When VSi2 in amorphous form (liquid-quenched, initial magnetic moments all aligned) is calculated with DFT (PBEsol) (remark: not fully relaxed; a learned potential made the glass), the smallest distance between two vanadium atoms is 2.40 Å, the smallest distance between vanadium and silicon atoms is 2.28 Å and the smallest distance between two silicon atoms is 2.30 Å.